First-principles data

Within r²SCAN+rVV10, Cu3LaSe3(110) surface [Pnma] is found to have a specific surface energy of 0.67 J/m2. Cd(OH)Cl [P-3m1] was studied in r²SCAN+rVV10, where its net magnetic moment μ equals 0.00 μB per atom. Within r2SCAN meta-GGA, the (10-10) surface of BaSiF6 [R-3m] is found to have a specific surface energy of 0.40 J/m2. Pt2SbTe3(001) surface [P-1] (slab: large) was studied in r2SCAN meta-GGA, where its C adsorption energy (r2SCAN) equals 4.97 eV, its DFT-r2SCAN CH3 adsorption energy equals 0.65 eV and its E_ads(C) − E_ads(CH3) (r²SCAN) equals 4.32 eV. Within rev-vdW-DF2, Ti5Hg3Br10 [P3m1] is found to have a formation energy from the elements of -0.97 eV atom⁻¹. Within r2SCAN meta-GGA, Al2ZnMgAs2Te2(001) surface [P-421m] is found to have a specific surface energy of 0.50 J/m2. Within HSE06+D3, ZnAlAsTe [R3m] is found to have a net magnetic moment μ of 0.00 μB per atom. Within DFT (PBEsol), PtW(001) surface [P2/m] is found to have a specific surface energy of 1.55 J/m2. Within HSE06 hybrid DFT, Zn2P2S6 [P-1] is found to have an atomic volume of 24.1 Å³/atom. Cs2S6O19 [P-1] was studied in HSE06 hybrid DFT, where its calculated direct gap Eg^dir equals 6.93 eV. Within the study of adsorption in HSE06+D4 (starting from r²SCAN+rVV10's structures), the (110) surface of ZnInGaS4 [I-4] is found to have an energy change on hydrogen adsorption using the HSE06 hybrid functional with Grimme's D4 dispersion of 0.36 eV. Within r2SCAN meta-GGA, FeNiP [P-62m] is found to have a maximum local moment m_max of 2.63 μ_B, a magnetic polarization J of 0.00 T, a magnitude of the spin polarisation P at the Fermi energy of 0.00 % and an energy advantage of parallel spin alignment over the best alternative arrangement of -65 meV per magnetic atom. Cu12Bi12EuSr11S36 [Pm] was studied in r2SCAN meta-GGA (remark: the magnetic order is undecided), where its maximum local moment m_max equals 6.85 μ_B, its magnetic polarization J equals 0.05 T and its energy advantage of parallel spin alignment over the best alternative arrangement equals 0.0 meV per magnetic atom. NiCo2Nb3Si3(121) surface [Pnma] was studied in r2SCAN meta-GGA, where its specific surface energy equals 2.66 J/m2. Within r2SCAN meta-GGA, Mn3Bi3O11 [Pn-3] is found to have a shear modulus of 83 GPa and an elastic modulus (E) of 215 GPa. Within r2SCAN meta-GGA, AgSi2P3(13-3) surface [Cc] is found to have a specific surface energy of 0.74 J/m2. The (100) surface of ScNi4Ge2 [P42/mnm] (no spin) was studied in r2SCAN meta-GGA, where its work function φ equals 3.55 eV. AlNaCs2As2 [Ibam] was studied in G₀W₀@r²SCAN, where its one-shot GW band gap equals 2.55 eV. Within r2SCAN meta-GGA, GaLu4Te3 [P2/c] is found to have a shear modulus of 38 GPa and an elastic modulus (E) of 95 GPa. The (001) surface of Cs2NH2 [C2] was studied in r²SCAN+rVV10, where its work function φ equals 2.36 eV. SnTh2O5 [P4/nmm] was studied in r2SCAN meta-GGA, where its atomic volume equals 15.6 Å³/atom. Within r2SCAN meta-GGA, Ac2Si2S7 [P-1] is found to have a bulk elastic modulus of 49 GPa. Within r2SCAN meta-GGA, Cu2La2SrO7(101) surface [I4mm] is found to have a specific surface energy of 1.30 J/m2. Within r2SCAN meta-GGA, Ga3Nb2Zr3C(11-22) surface [P63/mcm] is found to have a work function φ of 3.71 eV. Within r2SCAN meta-GGA, Ta15Ag3Li6O44 [R-3] is found to have a shear modulus of 43 GPa and an elastic modulus (E) of 120 GPa. Within r2SCAN meta-GGA, a hydrogen interstitial defect in hexagonal tantalum diboride is found to have an E_bind (single H interstitial) of -2.64 eV, a ΔV_rel(H_i) of 3.1 Å3 and a change in total magnetic moment of the cell on adding one H atom of 0.00 μ_B. Within r²SCAN+U+rVV10, Cr3CoCl12 [P2] is found to have a barrier height for layer gliding of 0.95 meV/Å². Within r²SCAN+rVV10, a neutral tellurium vacancy in Sr10Sb2Te7 [R-3m] (Te-rich) is found to have a ΔEf of 4.35 eV. ZrFeP [Pnma] was studied in r2SCAN meta-GGA, where its lowest energy change on exchanging the positions of two dissimilar atoms equals 3.13 eV. Within r2SCAN meta-GGA, Be12Mo(101) surface [I4/mmm] (another cut) is found to have a specific surface energy of 2.48 J/m2. Within r2SCAN meta-GGA, MgLaSiPS6 [R3] is found to have a net magnetic moment μ of 0.00 μB per atom. Within r2SCAN meta-GGA, Sn3ScAg4Te8(01-12) surface [R-3m] is found to have a work function φ of 5.10 eV.